Computed values

- Al₇P₄Sb₃ (R3): r²SCAN G_VRH 42.44 GPa, Young's modulus E in the Hill approximation 106.7 GPa, elastic modulus C11 136.8 GPa, elastic modulus C12 44.86 GPa, elastic modulus C13 36.92 GPa, elastic modulus C33 147.0 GPa
- (11-20) AlCuZr surface (P-6m2), thickness t = 4.2 Å: HSE06 E_vac − E_F 4.10 eV
- GaSrSi (P-6m2), gallium-site indium, 1 out of 8: PBEsol ΔE_sub 0.59 eV
- NiSc₄CaO₈ (R3m), oxygen-site fluorine (next to 1 Ni and 3 Sc), 1 out of 16: RS-DDH calculated largest spacing between adjacent energy levels near the Fermi level 2.857 eV, calculated energy gap between occupied and unoccupied states 2.857 eV, M_tot per cell 3 Bohr magnetons, highest spin magnetic moment among all atomic sites 1.730 Bohr magnetons
- Pt₃Na₃K₃SbTe₅ (P1), far configuration: r2SCAN+rVV10 calculated energy gap between occupied and unoccupied states 0.222 eV
- CaOCl (C2/m), atomically thin sheet, 1 monolayer: r2SCAN+D3(BJ) (remark: doubtful) electron effective mass 0.84 m₀
- H3OBr (R3m), sheet, 3 layers: rVV10 (remark: doubtful) ionization potential (IP) 7.58 eV
- V₅CAs₃ (P6₃/mcm), vanadium-site manganese (8-fold site), 1 out of 20: r2SCAN+rVV10 density of states N(E) averaged over approximately E_F ± 0.4 eV 0.703 states/eV per atom, spin polarisation of the electronic states near the Fermi level 16.32 %, M_tot per cell 9.59 Bohr magnetons, highest spin magnetic moment among all atomic sites 3.302 Bohr magnetons
- Ir₃Ca₂O₈ (R-3m), calcium-site silver, 1 out of 4: LDA (remark: doubtful: it includes the strain energy of another functional's geometry) ΔE_sub 6.98 eV
- (100) Al₃Ru₄W surface (I4/mmm), thickness t = 10.6 Å: BEEF-vdW E_vac − E_F 5.05 eV
- Zn2VO4 (Imma), In substituting for Zn (6-fold site), 1 in 8: PBEsol+DMFT largest long-lived d-shell local moment in the paramagnetic state 1.132 Bohr magnetons, largest equal-time local magnetic moment of any d shell 1.685 Bohr magnetons
- (11-20) AlGa₃P₃Sb surface (R3m), thickness t = 4.0 Å: sX-LDA electron affinity (EA) 3.77 eV
- Y3ScC2Se2 (P3m1), (11-20) surface, 5.5 Å film: HSE06 electron affinity (EA) 2.97 eV
- Sc4Pd2Al (R-3m), neutral Al interstitial, 28-atom cell, from the pure elements: PBEsol ΔE_f -1.10 eV
- D019 WIr3 (P63/mmc), Ag substituting for W, 1 in 6: vdW-DF-cx density of states N(E) averaged over approximately E_F ± 0.4 eV 0.584 states/eV per atom
- (110) cubic zinc peroxide surface, thickness t = 8.6 Å: SevenNet-l3i5 (machine-learned potential) surface energy 1.04 J/m2
- InNaSb (P1), antimony-site tin (8-fold site), 1 out of 12: r²SCAN calculated energy gap between occupied and unoccupied states 0.000 eV
- (110) Ga₃PAs₂ surface (Cmc2₁), thickness t = 11.6 Å: r²SCAN electron affinity (EA) 3.78 eV
- (100) AuAsO₃ surface (C2/m), thickness t = 7.3 Å: HSE06 ionization potential (IP) 6.42 eV
- BiInTl₂Br₆ (R3): BEEF-vdW calculated largest spacing between adjacent energy levels near the Fermi level 1.514 eV, calculated energy gap between occupied and unoccupied states 1.514 eV
- AlYSi (P31m), neutral silicon vacancy (next to 3 Al and 6 Y), supercell size: 27 atoms, reference: pure elements: PBEsol ΔE_f 2.27 eV
- Zr₃GeO₈ (I-42m), germanium-site iron, 1 out of 4: GAM (remark: doubtful: it includes the strain energy of another functional's geometry) ΔE_sub 2.93 eV
- (11-20) AlPt₂Ba₂ surface (R-3m), thickness t = 8.7 Å: SevenNet-0 (machine-learned potential) surface energy 0.40 J/m2
- Ca2TaNb3Ru6 (I4mm): SevenNet-l3i5 (machine-learned potential) transverse acoustic velocity v_T in polycrystalline form 2.153 km s⁻¹, θ_D from the mean sound velocity 278.4 K